DFT results

## C4H10Se [P21], at 4 GPa
HSE06+D3(BJ) results
calculated direct band gap: 4.425 eV
harmonic mean of the directional hole effective masses: 2.841 m_0